DFT results

Hf(NMe2)4 adsorbed on bare MgO(100) (coverage 0.71 per nm², intact) was studied in RPBE-D3//r2SCAN+rVV10 (remark: not checked against measurements), where its electronic adsorption energy ΔE_ads, exothermic negative equals -2.06 eV.
adsorption structure of H2S on bare, non-hydroxylated α-Al2O3(0001) (undissociated, 0.73 molecules/nm²) was studied in ωB97M-V//r2SCAN+rVV10 (remark: not checked against measurements; at best metastable, as a reacted form is lower in r2SCAN+rVV10), where its electronic adsorption energy ΔE_ads, exothermic negative equals -0.93 eV.
Within RPBE//rev-vdW-DF2, CH3F on Co/Si-terminated CoSi(100) (remark: the same calculation in rev-vdW-DF2 missed its lab check) is found to have an adsorbate binding energy (negative = attractive) of 0.06 eV and an energy of formation from CH4(g), HF(g) and H2(g) of 1.27 eV.
Within rev-vdW-DF2, Rh(acac)3 adsorbed on Si-terminated MnP-type RhSi(011) (axes b < a < c) (acac: acetylacetonate) (remark: this method missed its lab check) is found to have an adsorbate binding energy (negative = attractive) of -1.70 eV and an E_form using solid Rh and CH4, H2O and H2 gases as references of 15.02 eV.
Within r2SCAN+rVV10, trifluoroacetylacetone (enol) adsorbed on Si0.5Ge0.5(100)-(2×1), with one H on each dimer atom (undissociated, 0.82 molecules/nm²) (remark: not checked against measurements; one random arrangement of the alloy; at best metastable, as a reacted form is lower in r2SCAN+rVV10) is found to have an electronic adsorption energy ΔE_ads, exothermic negative of -0.40 eV.
Within rev-vdW-DF2//r2SCAN+rVV10, Cl2 adsorbed on amorphous Si3N4 with 4.3 NH2 and 4.3 NH per nm² (coverage 0.86 per nm², intact) (remark: not checked against measurements; one small patch, and a learned potential made the glass; the surface is metastable, as it has a lower form) is found to have an electronic adsorption energy ΔE_ads, exothermic negative of -1.05 eV.
H2O adsorbed on α-cristobalite SiO2(101) with 4.9 NH2 per nm² (coverage 0.61 per nm², intact) was studied in RPA@PBEsol//r2SCAN+rVV10 (remark: not checked against measurements; the surface is metastable, as it has a lower form), where its electronic adsorption energy ΔE_ads, exothermic negative equals -0.44 eV.
Within r2SCAN+rVV10, PCl3 on clean Si(100)-p(2×2) with buckled dimers (undissociated, 0.85 molecules/nm²) (remark: this method missed its lab check; at best metastable, as a reacted form is lower in r2SCAN+rVV10) is found to have an electronic adsorption energy ΔE_ads, exothermic negative of -1.10 eV.
Within r2SCAN+rVV10//rev-vdW-DF2, Hacac(ads) on Ru(0001) (Hacac: acetylacetone (enol)) (remark: the same calculation in rev-vdW-DF2 missed its lab check) is found to have an adsorbate binding energy (negative = attractive) of -2.17 eV and an energy of formation from CH4(g), H2O(g) and H2(g) of 3.85 eV.
Within RPBE-D3//r2SCAN+rVV10, freestanding monolayer h-BN with adsorbed O2 (undissociated, 0.74 molecules/nm²) (remark: not checked against measurements) is found to have an electronic adsorption energy ΔE_ads, exothermic negative of -0.09 eV.
SiO adsorbed on Ni/Si-terminated NiSi(111) was studied in RPBE//rev-vdW-DF2 (remark: the same calculation in rev-vdW-DF2 missed its lab check), where its adsorbate binding energy (negative = attractive) equals -2.65 eV and its energy of formation from H2O(g), SiH4(g) and H2(g) equals -1.29 eV.
Within r2SCAN+rVV10//rev-vdW-DF2, SiCl2* on Si-terminated TiSi2(021) (C49 phase, cell with a < c < b) (remark: the same calculation in rev-vdW-DF2 missed its lab check) is found to have an adsorbate binding energy (negative = attractive) of -2.53 eV and an energy of formation from HCl(g), SiH4(g) and H2(g) of -2.44 eV.
ZnEt2 adsorbed on fluorinated wurtzite ZnO(10-10), with 11.9 F per nm² (undissociated, 0.50 molecules/nm²) was studied in r2SCAN+rVV10 in VASP (remark: not checked against measurements; the surface is metastable, as it has a lower form; a bond of the surface opens), where its electronic adsorption energy ΔE_ads, exothermic negative equals -1.19 eV.
MoH2Cp2 adsorbed on Mo(110) precovered with 1.1 (Cp) per nm² (slab area 1.75 × 10⁻¹⁴ cm² per cell) was studied in r2SCAN+rVV10//rev-vdW-DF2 (remark: the same calculation in rev-vdW-DF2 missed its lab check on clean surfaces; it may split as it lands), where its adsorbate binding energy (negative = attractive) equals -4.71 eV.
Hf(NEt2)4 adsorbed on bare Cu2O(111) (undissociated, 0.81 molecules/nm²) was studied in r2SCAN+rVV10 (remark: not checked against measurements), where its electronic adsorption energy ΔE_ads, exothermic negative equals -3.28 eV.
Within RPBE//rev-vdW-DF2, CH2F2* on Ir(211) (remark: the same calculation in rev-vdW-DF2 missed its lab check) is found to have an adsorbate binding energy (negative = attractive) of 0.11 eV and an energy of formation from HF(g), CH4(g) and H2(g) of 2.02 eV.
Al(C2H5)I2 adsorbed on the Al-terminated θ-CuAl2(001) surface was studied in RPBE//rev-vdW-DF2 (remark: the same calculation in rev-vdW-DF2 missed its lab check), where its adsorbate binding energy (negative = attractive) equals -1.08 eV and its E_form using solid Al and CH4, HI and H2 gases as references equals -1.40 eV.
Within RPBE-D3//r2SCAN+rVV10, MoCl5 adsorbed on AlN(0001), with NH2 on three in four of the top Al atoms and NH3 on the rest (coverage 1.00 per nm², intact) (remark: not checked against measurements; the gap nearly closes, so it's sensitive to the cell and method; the slab has an unscreened polarization field; at best metastable, as a reacted form is lower in r2SCAN+rVV10) is found to have an electronic adsorption energy ΔE_ads, exothermic negative of -0.75 eV.
BuNH2 adsorbed on bare RuO2(110) (coverage 0.85 per nm², intact) was studied in rev-vdW-DF2 (remark: the same calculation in r2SCAN+rVV10 missed its lab check), where its electronic adsorption energy ΔE_ads, exothermic negative equals -2.43 eV.
atomic O adsorbed on bare Co(0001) (coverage 1.19 per nm²) was studied in rev-vdW-DF2 (remark: the same calculation in r2SCAN+rVV10 missed its lab check), where its electronic adsorption energy ΔE_ads, exothermic negative equals -5.83 eV and its adsorption energy using one-half the total energy of free O2 as the zero equals -2.74 eV.
Within rev-vdW-DF2, BHBr2* on W(110) (remark: this method missed its lab check; some starts fell apart, so it may be short-lived) is found to have an adsorbate binding energy (negative = attractive) of -2.82 eV and an energy of formation from HBr(g), BH3(g) and H2(g) of -4.38 eV.
Within RPBE-D3//r2SCAN+rVV10, acetylacetone (enol) adsorbed on hydroxylated monoclinic HfO2(-111), with 2.3 terminal OH, 2.3 bridging OH and 2.3 H2O per nm² (undissociated, 0.76 molecules/nm²) (remark: not checked against measurements; at best metastable, as a reacted form is lower in r2SCAN+rVV10) is found to have an electronic adsorption energy ΔE_ads, exothermic negative of -0.90 eV.
Cu(111) with adsorbed CH2 and no other surface species or termination layer (undissociated, 1.14 molecules/nm²) was studied in RPBE (remark: the same calculation in r2SCAN+rVV10 missed its lab check), where its electronic adsorption energy ΔE_ads, exothermic negative equals -2.77 eV.
Al(C2H5)F2 adsorbed on Al/Co-terminated CoAl(110) was studied in RPBE//rev-vdW-DF2 (remark: the same calculation in rev-vdW-DF2 missed its lab check), where its adsorbate binding energy (negative = attractive) equals -0.92 eV and its E_form using solid Al and CH4, HF and H2 gases as references equals -1.87 eV.
HfCl4 adsorbed on bare 4H-SiC(11-20) (coverage 0.93 per nm², intact) was studied in RPBE-D3//r2SCAN+rVV10 (remark: the same calculation in r2SCAN+rVV10 missed its lab check), where its electronic adsorption energy ΔE_ads, exothermic negative equals -2.68 eV.
O3 adsorbed on Ge(100)-(2×1), with one H on each dimer atom (coverage 0.78 per nm², intact) was studied in HSE06-D3//r2SCAN+rVV10 (remark: not checked against measurements; at best metastable, as a reacted form is lower in r2SCAN+rVV10; a bond of the surface opens), where its electronic adsorption energy ΔE_ads, exothermic negative equals -2.08 eV.
Within rev-vdW-DF2, H2 adsorbed on Hf/N-terminated HfN(100) (remark: this method missed its lab check; the program warned about an electronic state) is found to have an adsorbate binding energy (negative = attractive) of -0.15 eV.
Within rev-vdW-DF2, SiHI3 adsorbed on Si-terminated ZrSi2(021) (axes c < a < b) (remark: this method missed its lab check; some starts fell apart, so it may be short-lived) is found to have an adsorbate binding energy (negative = attractive) of -0.82 eV and an energy of formation from HI(g), SiH4(g) and H2(g) of -2.83 eV.
Within r2SCAN+rVV10, CoCp(CO)2 adsorbed on bare CoSi2(111), ending in a Si-Co-Si trilayer (undissociated, 0.91 molecules/nm²) (remark: not checked against measurements; partly dissociated, with a bond stretched by over 18%) is found to have an electronic adsorption energy ΔE_ads, exothermic negative of -1.85 eV.
Within RPA@PBEsol//r2SCAN+rVV10, AlCl3 adsorbed on bare monoclinic ZrO2(-111) (coverage 0.75 per nm², intact) (remark: not checked against measurements; counts from the monomer, though the vapour can be largely dimers; at best metastable, as a reacted form is lower in r2SCAN+rVV10) is found to have an electronic adsorption energy ΔE_ads, exothermic negative of -3.28 eV.
AlH2(N(CH3)2) adsorbed on Al/Sc-terminated Al3Sc(111) was studied in RPBE//rev-vdW-DF2 (remark: the same calculation in rev-vdW-DF2 missed its lab check), where its adsorbate binding energy (negative = attractive) equals -1.10 eV and its E_form using solid Al and CH4, NH3 and H2 gases as references equals 1.67 eV.
graphene-adsorbed O3 (free-standing sheet, no substrate) (undissociated, 0.77 molecules/nm²) was studied in RPBE-D3//r2SCAN+rVV10, where its electronic adsorption energy ΔE_ads, exothermic negative equals -0.34 eV.